Computed values

Within HSE06 hybrid DFT, N on O's site near the interface of amorphous Al2O3 on amorphous InGa3Zn2O8 (0.2 Å into the amorphous InGa3Zn2O8 from interface 1, at a site bonded to 1 Al + 1 Ga + 1 Zn) (remark: one site in one model) is found to have a spin-only total magnetic moment of the supercell, charge state 0 of 1 μ_B, a nearest-neighbor distance of the N atom, to Ga, charge state 0 of 1.893 angstrom, a partial charge of the nitrogen atom from intrinsic atomic orbitals, charge state 0 of -0.86 e and a highest Hirshfeld atomic spin density, on N, q = 0 of 0.77 μ_B.
Within HSE06 hybrid DFT, a Si vacancy with added 2 H near the interface of nitrided SiO2 on 4H-SiC(11-20) (depth 2.2 Å in 4H-SiC, interface 1) (remark: one site in one model; the passivant doesn't stay bonded at the defect; the defect moves or rebonds away from this site; its rebonding leaves an atom further out short of a bond; its depth differs with its charge) is found to have a spin-only total magnetic moment of the supercell, charge state +4 of 0.00 μ_B.
an As vacancy with added 2 F near the interface of Al2O3 on As-terminated GaAs(001) (0.7 Å into the GaAs from interface 1, the upper As-terminated (001) face of GaAs against Al2O3) was studied in HSE06 hybrid DFT (remark: one site in one model), where its spin-only total magnetic moment of the supercell, charge state -1 equals 0.00 μ_B.
Within HSE06 hybrid DFT, the Ga_As substitutional defect near the Al₂O₃/In₀.₅Ga₀.₅As(001) interface (cation-terminated In₀.₅Ga₀.₅As face) (In₀.₅Ga₀.₅As side of interface 2 between the lower cation-terminated In₀.₅Ga₀.₅As(001) surface and Al₂O₃, depth 4.7 Å, site bonded to 2 Ga and 2 In) (remark: one site in one model) is found to have a spin-only total magnetic moment of the supercell, charge state -1 of 1 μ_B, a minimum bond length at the Ga atom (Ga–Ga bond), charge state -1 of 2.433 angstrom, a partial charge of the gallium atom from intrinsic atomic orbitals, charge state -1 of -0.32 e and a highest Hirshfeld atomic spin density, on In, q = -1 of 0.23 μ_B.
atomic silicon (one atom) on free-standing pristine ML 1H-WSe₂ (at the landing position) was studied in rev-vdW-DF2 on r2SCAN+rVV10 geometries, where its magnetic moment from the integrated net spin density equals 2 μ_B.
Within HSE06 hybrid DFT, near-interface N_O in an a-HfO₂/a-InGa₃Zn₂O₈ stack (0.1 Å from interface 1 in a-InGa₃Zn₂O₈, coordinated by 2 Hf and 1 In) (remark: one site in one model) is found to have a spin-only total magnetic moment of the supercell, charge state +5 of 0.00 μ_B, a nearest-neighbor distance of the N atom, to O, charge state +5 of 1.207 angstrom and a partial charge of the nitrogen atom from intrinsic atomic orbitals, charge state +5 of 0.34 e.
Within HSE06 hybrid DFT, a Si dangling bond with three N back-bonds and added SH near the Si₃N₄ interface on the polar faces of GaN (interface 2 between GaN (N face, (0001̄)) and amorphous Si₃N₄, 5.1 Å into the Si₃N₄) (remark: one site in one model) is found to have a spin-only total magnetic moment of the supercell, charge state 0 of 0.00 μ_B.
Within HSE06+D3(BJ), a near-interface oxygen interstitial in a-SiO₂/ML-MoS₂ (0.2 Å into the monolayer MoS2 from interface 1, bonded to 1 S at charge 0, bonded to 1 S at charge -2) (remark: one site in one model) is found to have a spin-only total magnetic moment of the supercell, charge state -2 of 0.00 μ_B, a nearest-neighbor distance of the O atom, to S, charge state -2 of 1.500 angstrom and a partial charge of the oxygen atom from intrinsic atomic orbitals, charge state -2 of -0.89 e.
Se-substitutional Zr in freestanding ML 2H-WSe₂ was studied in HSE06 hybrid DFT (remark: such sites, shapes and spins missed their lab check), where its total spin magnetization for charge state +1 equals 1 μ_B, its separation between the Zr atom and its closest neighbour, W, for q = +1 equals 2.69 angstrom, its Bader (QTAIM) charge of the Zr atom, q = +1 equals 1.34 e, its total spin magnetization for charge state 0 equals 0.0 μ_B, its separation between the Zr atom and its closest neighbour, W, for q = 0 equals 2.73 angstrom and its Bader (QTAIM) charge of the Zr atom, q = 0 equals 1.27 e.
Within HSE06 hybrid DFT, an N vacancy with added 2 H near the interface of Si3N4 on Si(001) (2.1 Å into the amorphous Si3N4 from interface 1) (remark: one site in one model; the passivant doesn't stay bonded at the defect) is found to have a spin-only total magnetic moment of the supercell, charge state +2 of 1 μ_B and a highest Hirshfeld atomic spin density, on Si, q = +2 of 0.48 μ_B.
C on Si's site near the interface of Al2O3 on 4H-SiC(0001) (5.9 Å into the 4H-SiC from interface 1, the Si face, (0001), of 4H-SiC against Al2O3, at a site bonded to 4 C) was studied in HSE06 hybrid DFT (remark: one site in one model), where its spin-only total magnetic moment of the supercell, charge state 0 equals 0.00 μ_B, its minimum bond length at the C atom (C–C bond), charge state 0 equals 1.652 angstrom and its partial charge of the carbon atom from intrinsic atomic orbitals, charge state 0 equals 0.10 e.
Within HSE06 hybrid DFT, an N vacancy with added H near the interface of Si3N4 on the polar faces of Al0.25Ga0.75N (1.4 Å into the amorphous Si3N4 from interface 2, the N face, (000-1), of Al0.25Ga0.75N against Si3N4) (remark: one site in one model; the passivant doesn't stay bonded at the defect; its depth differs with its charge) is found to have a spin-only total magnetic moment of the supercell, charge state +2 of 0.00 μ_B, a nearest-neighbor distance of the H atom, to N, charge state +2 of 1.025 angstrom and a partial charge of the hydrogen atom from intrinsic atomic orbitals, charge state +2 of 0.31 e.
Within HSE06 hybrid DFT, carbon substituting for oxygen together with added hydrogen near the amorphous HfO₂/amorphous InGaZn₄O₇ interface (3.7 Å into the a-InGaZn₄O₇ from interface 1) (remark: one site in one model; the passivant doesn't stay bonded at the defect) is found to have a spin-only total magnetic moment of the supercell, charge state +7 of 0.00 μ_B.
Within HSE06 hybrid DFT, near-interface P_In in the pseudomorphic In₀.₅Ga₀.₅As/InP(001) heterostructure (d = 6.8 Å from interface 1 into InP, NN: 4 P) (remark: one site in one model) is found to have a spin-only total magnetic moment of the supercell, charge state -1 of 1 μ_B, a minimum bond length at the P atom (P–P bond), charge state -1 of 2.280 angstrom, a partial charge of the phosphorus atom from intrinsic atomic orbitals, charge state -1 of 0.01 e and a highest Hirshfeld atomic spin density, on P, q = -1 of 0.30 μ_B.
an O vacancy plus 2 F near the a-HfO₂/a-SiO₂ heterointerface, model 2 (1.0 Å into the a-HfO₂ from interface 1) was studied in HSE06 hybrid DFT (remark: one site in one model), where its spin-only total magnetic moment of the supercell, charge state 0 equals 0.00 μ_B.
an N vacancy near the pseudomorphic Al₀.₅Ga₀.₅N/GaN(0001) interface (4.2 Å inside GaN from its Ga-polar (0001) interface with Al₀.₅Ga₀.₅N (interface 1), bonded to 4 Ga) was studied in HSE06 hybrid DFT (remark: one site in one model), where its spin-only total magnetic moment of the supercell, charge state +2 equals 1 μ_B, its d(Ga–Ga), shortest across the vacancy in the +2 charge state equals 3.51 angstrom and its highest Hirshfeld atomic spin density, on Ga, q = +2 equals 0.15 μ_B.
S replacing O near the interface of amorphous HfO₂ on a single MoS₂ layer (z = 0.9 Å into a-HfO₂ (z = 0 at interface 2), bonding neighbors: 3 Hf) was studied in HSE06+D3(BJ) (remark: one site in one model), where its spin-only total magnetic moment of the supercell, charge state +6 equals 0.00 μ_B, its nearest-neighbor distance of the S atom, to O, charge state +6 equals 1.521 angstrom and its partial charge of the sulfur atom from intrinsic atomic orbitals, charge state +6 equals 1.66 e.
Within HSE06 hybrid DFT, a vacant O site near the interface of orthorhombic-phase HfO₂(100) on amorphous Al₂O₃ (site 0.8 Å inside orthorhombic HfO₂, counted from interface 1, coordinated to 1 Al and 2 Hf) (remark: one site in one model) is found to have a spin-only total magnetic moment of the supercell, charge state +1 of 1 μ_B, a min. Al-Hf distance across vacancy (charge state +1) of 3.09 angstrom and a highest Hirshfeld atomic spin density, on Hf, q = +1 of 0.25 μ_B.
Within HSE06 hybrid DFT, a Sb-substituted Si dangling-bond site (two Si and one O back-bonds) near the Al₂O₃/Si(001) interface (distance from interface 2 0.6 Å, within Si, underside (001) face adjoining Al₂O₃) (remark: one site in one model) is found to have a spin-only total magnetic moment of the supercell, charge state 0 of 0.00 μ_B, a nearest-neighbor distance of the Sb atom, to O, charge state 0 of 2.231 angstrom and a partial charge of the antimony atom from intrinsic atomic orbitals, charge state 0 of 0.56 e.
a Si vacancy with added H near the interface of pseudomorphic Si0.5Ge0.5 on Si(001) (in the silicon, 3.4 Å away from interface 1) was studied in HSE06 hybrid DFT (remark: one site in one model), where its spin-only total magnetic moment of the supercell, charge state 0 equals 1 μ_B, its nearest-neighbor distance of the H atom, to Si, charge state 0 equals 1.488 angstrom, its partial charge of the hydrogen atom from intrinsic atomic orbitals, charge state 0 equals -0.09 e and its highest Hirshfeld atomic spin density, on Si, q = 0 equals 0.45 μ_B.
Within HSE06 hybrid DFT, an O vacancy–N complex in the interface region of SiO₂ on Si(001), model no. 3 (0.4 Å into the a-SiO₂ from interface 1) (remark: one site in one model; the defect moves or rebonds away from this site; its rebonding leaves an atom further out short of a bond) is found to have a spin-only total magnetic moment of the supercell, charge state -1 of 0.00 μ_B, a nearest-neighbor distance of the N atom, to Si, charge state -1 of 1.729 angstrom and a partial charge of the nitrogen atom from intrinsic atomic orbitals, charge state -1 of -1.11 e.
an O vacancy with added 2 H near the interface of Al2O3 on GaN(0001) (4.8 Å into the amorphous Al2O3 from interface 1, the Ga face, (0001), of GaN against Al2O3) was studied in HSE06 hybrid DFT (remark: one site in one model), where its spin-only total magnetic moment of the supercell, charge state 0 equals 0.00 μ_B.
Within HSE06 hybrid DFT, a Si vacancy near the interface of SiO2 on relaxed Si0.25Ge0.75(001) (8.0 Å into the Si0.25Ge0.75 from interface 1, at a site bonded to 3 Ge + 1 Si) (remark: one site in one model) is found to have a spin-only total magnetic moment of the supercell, charge state -3 of 1 μ_B, a d(Ge–Ge), shortest across the vacancy in the -3 charge state of 3.21 angstrom and a highest Hirshfeld atomic spin density, on Ge, q = -3 of 0.20 μ_B.
interstitial H near the β-Ga₂O₃(2̄01)/a-Al₂O₃ interface (on the a-Al₂O₃ side, 4.7 Å from interface 1, bonds: 1 O at charge +1, 2 Al at charge -1) was studied in HSE06 hybrid DFT (remark: one site in one model), where its spin-only total magnetic moment of the supercell, charge state 0 equals 1 μ_B, its partial charge of the hydrogen atom from intrinsic atomic orbitals, charge state 0 equals 0.06 e and its highest Hirshfeld atomic spin density, on H, q = 0 equals 0.47 μ_B.